LDA on r²SCAN+rVV10 geometries run on Ca in place of Al at the 180° domain wall on (10-10) in wurtzite AlN, the zigzag inversion boundary IDB*, charge -1, one defect per 93 Å² of wall, wall moving held flat (remark: not checked against measurements) finished: activation energy for motion of an equal area of pristine domain wall = 2.976 eV
ωB97M-V//ωB97X-D3(BJ) run on the gas-phase ion-pair formation e⁻ + TiF(NMe2) → Ti(NMe2)⁺ + F⁻ + e⁻ (remark: not checked against measurements) finished: thermodynamic energy threshold E_thr at 0 K = 8.98 eV
r²SCAN-D4//PBE0-D3(BJ) run on the gas-phase reaction TaF4(OH) → TaF4 + OH (remark: not checked against measurements) finished: bond-breaking enthalpy at 298 K = 480.1 kJ/mol
PBEsol ΔSCF on r²SCAN+rVV10 geometries run on H-terminated Si₀.₅Ge₀.₅(100)-(2×1) (one H per dimer atom), S atom (in ClOS; bonded to O and Cl) of reacted SOCl2 (split into ClOS (on Si) and Cl (on Ge)), surface coverage 0.82 nm⁻² (remark: not checked against measurements; one random arrangement of the alloy; other products may be lower; less sure, as electrons probably drifted into a level that the hole pulls down) finished: S 2p3/2 BE relative to that of S coordinated to O and 2 Cl in SOCl₂ vapor = -5.04 eV
rev-vdW-DF2 run on SiH₂F on the Si/Ti-terminated C54 TiSi₂(131) surface (a < b < c setting) finished: net adsorbate charge (Bader partitioning of the electron density) = -0.45 e, adsorption-induced work function change at a coverage of one adsorbate per 1.11 nm² = 0.52 eV, harmonic ν_max of the adsorbate = 1386 cm^-1
HSE06 on r²SCAN geometries run on a-InGaZnO₄ at a low density of 4.75 g/cm³, Ga atom (bonded to 4 O at 1.80 to 1.89 Å) (the higher in coupling of 2 such), undefected host, quenched structure no. 8 (remark: such values missed their lab check; a learned potential made the glass) finished: nuclear quadrupole coupling constant C_Q of ⁷¹Ga = 21.9 MHz
ωB97X-D3(BJ) run on gaseous ReOF4⁺, singlet, cation of: tetrafluorooxorhenium finished: Re–O distance = 1.628 Å, r(Re-F) (center to ligand) = 1.793 Å, smallest ∠(F–Re–F) = 86 degrees, largest angle subtended at Re by two F atoms = 151 degrees, minimum F-Re-O angle = 104 degrees, widest angle at rhenium between Re–F and Re–O bonds = 105 degrees
r²SCAN+rVV10 run on HfO₂ in the polar orthorhombic Pca2_1 structure with V replacing 12.5% of the cations and 3.12% of the cation sites left empty for charge compensation, stress-free, Hf₂₇V₄O₆₄ SQS supercell, one configuration (remark: not checked against measurements) finished: unit-cell edge length a = 5.276 Å, b lattice parameter = 4.972 Å, c-axis length = 5.045 Å
r²SCAN on r²SCAN+rVV10 geometries run on amorphous Al₂O₃ with 7.2 OH groups/nm², C atom (bonded to O and 2 C; C-O 1.27 Å, C-C 1.39 to 1.54 Å) of intact adsorbed hexafluoroacetylacetone (enol), surface coverage 0.90 nm⁻² (remark: one small patch, and a learned potential made the glass; the surface is metastable, as it has a lower form; less sure, as electrons probably drifted into a level that the hole pulls down) finished: q_Bader(C) with the core hole (hole charge included) = -0.26 e, adsorbate Bader electron gain in the core-hole state (overstates charge transfer) = 0.32
r²SCAN-D4/SMD//B3LYP-D4 run on aqueous reaction SiF3(OSi(OSiH3)3) + H3PO4 → SiF3(OP(O)(OH)2) + Si(OH)(OSiH3)3, in pure water, 1 M undissociated molecules, continuum solvation only (remark: checked against only a few measurements) finished: reaction Gibbs energy ΔrG at 25 °C = 20.1 kJ/mol
r²SCAN+rVV10 run on polar orthorhombic (Pca21) Hf0.5Zr0.5O2 with Sc on 6.25% of the cation sites and compensating vacancies on 1.56% of the O sites, (001) film at +1% biaxial strain, one quasi-random Hf15Zr15Sc2O63 cell finished: ECN of O = 3.4, average bond length lav of O = 2.142 Å
r²SCAN+rVV10 run on interstitial B at the coincidence interface of Si-terminated CoSi2(111) with two sheets of graphene, most stable site, one solute atom per 1.10 nm², matched at 3:7 surface cells, rotated by 10.9°, graphene strained by 0.1% and 0.1% (remark: an idealized interface, with no sites tried inside the graphene) finished: distance between the boron solute and its closest silicon neighbor = 1.97 Å, distance between the boron solute and its closest cobalt neighbor = 2.18 Å, Bader partial charge of the B impurity atom = -0.88 e, Voronoi volume of the B solute = 12.2 Å3
rev-vdW-DF2 run on HCOO adsorbed on Pt(111) finished: net adsorbate charge (Bader partitioning of the electron density) = -0.42 e, adsorption-induced work function change at a coverage of one adsorbate per 1.29 nm² = -0.36 eV, harmonic ν_max of the adsorbate = 2950 cm^-1
PBE0-D3(BJ)//ωB97X-D3(BJ) run on gas-phase dissociative ionization e⁻ + TiMeF2 → TiMeF + F⁺ + 2 e⁻ (remark: not checked against measurements) finished: thermodynamic energy threshold E_thr at 0 K = 23.74 eV
r²SCAN + T-matrix and Boltzmann transport run on germanium, Bi(Ge), charge +1, defect conc. 1E20 cm-3, w/o free-carrier scattering (remark: this method missed its lab check on dopants that give free carriers) finished: lattice thermal conductivity reduction at room temperature = 40 %, 1/κ_defective − 1/κ_pristine at room temperature = 11 m K/kW
ωB97X-D3(BJ) run on oxidative addition Mo(CO)₅(g) + SiH₂Cl₂(g) → MoH(SiHCl₂)(CO)₅(g) (remark: the bond is only partly broken in the product) finished: Hirshfeld partial charge on Mo in the reaction product = 0.17 e